Simulation summary

Sr-Ir-Au compound Sr4IrAu [P4/mmm] / PBEsol / C33 76.42 GPa / C44 6.94 GPa / Poisson's ratio from the Hill-averaged bulk and shear moduli 0.327 / aggregate compressional wave velocity V_P 2.944 km/s / transverse acoustic velocity v_T in polycrystalline form 1.492 km/s / Debye characteristic temperature from elastic data 155.8 K
platinum palladium germanide PtPd2Ge4 [R-3m] / PBEsol / C33 243.1 GPa / C44 30.56 GPa / Poisson's ratio from the Hill-averaged bulk and shear moduli 0.399 / aggregate compressional wave velocity V_P 4.205 km/s / transverse acoustic velocity v_T in polycrystalline form 1.726 km/s / Debye characteristic temperature from elastic data 225.1 K
Mg4IrPdIn2 [P-6m2] / PBEsol / C33 130.1 GPa / C44 23.35 GPa / Poisson's ratio from the Hill-averaged bulk and shear moduli 0.349 / aggregate compressional wave velocity V_P 4.270 km/s / transverse acoustic velocity v_T in polycrystalline form 2.058 km/s / Debye characteristic temperature from elastic data 256.9 K
barium iridium germanide BaIrGe [P4/nmm] / PBEsol / C33 12.01 GPa / C44 9.80 GPa / Poisson's ratio from the Hill-averaged bulk and shear moduli 0.190 / aggregate compressional wave velocity V_P 2.547 km/s / transverse acoustic velocity v_T in polycrystalline form 1.576 km/s / Debye characteristic temperature from elastic data 171.7 K
Co2Ga2Sn [P-3m1] / PBEsol / C33 291.5 GPa / C44 50.20 GPa / Poisson's ratio from the Hill-averaged bulk and shear moduli 0.312
iridium platinum telluride IrPtTe6 [R-3] / PBEsol / C33 110.8 GPa / C44 35.83 GPa / Poisson's ratio from the Hill-averaged bulk and shear moduli 0.300 / aggregate compressional wave velocity V_P 3.725 km/s / transverse acoustic velocity v_T in polycrystalline form 1.991 km/s / Debye characteristic temperature from elastic data 227.4 K
Sc-Pd-Au compound Sc5Pd4Au [P4/mmm] / PBEsol / C33 171.9 GPa / C44 48.57 GPa / Poisson's ratio from the Hill-averaged bulk and shear moduli 0.336 / aggregate compressional wave velocity V_P 4.793 km/s / transverse acoustic velocity v_T in polycrystalline form 2.381 km/s / Debye characteristic temperature from elastic data 305.0 K
scandium nickel aluminum nitride ScNiAlN [P4/nmm] / PBEsol / C33 271.9 GPa / C44 49.30 GPa / Poisson's ratio from the Hill-averaged bulk and shear moduli 0.329 / aggregate compressional wave velocity V_P 6.991 km/s / transverse acoustic velocity v_T in polycrystalline form 3.527 km/s / Debye characteristic temperature from elastic data 505.3 K
hafnium titanium carbide HfTi2C3 [I4/mmm] / PBEsol / C33 547.2 GPa / C44 166.1 GPa / Poisson's ratio from the Hill-averaged bulk and shear moduli 0.209 / aggregate compressional wave velocity V_P 7.908 km/s / transverse acoustic velocity v_T in polycrystalline form 4.798 km/s / Debye characteristic temperature from elastic data 715.3 K
Sc-Zn-Ga compound ScZn2Ga [P4/mmm] / PBEsol / C33 135.8 GPa / C44 65.89 GPa / Poisson's ratio from the Hill-averaged bulk and shear moduli 0.261
titanium cobalt sulfide Ti6CoS2 [P-62m] / r2SCAN / C33 257.3 GPa / C44 99.32 GPa / Poisson's ratio from the Hill-averaged bulk and shear moduli 0.258 / aggregate compressional wave velocity V_P 7.267 km/s / transverse acoustic velocity v_T in polycrystalline form 4.149 km/s / Debye characteristic temperature from elastic data 564.7 K
AsO12Sb3Sc4 [R3m] / PBEsol / C33 100.3 GPa / C44 22.90 GPa / maximum phonon frequency at Γ (simulation cell) 724.9 cm-1 / E_mix (ref. ScAsO3 and ScSbO3, both R3m) 2.061 meV per atom / Poisson's ratio from the Hill-averaged bulk and shear moduli 0.330 / aggregate compressional wave velocity V_P 5.307 km/s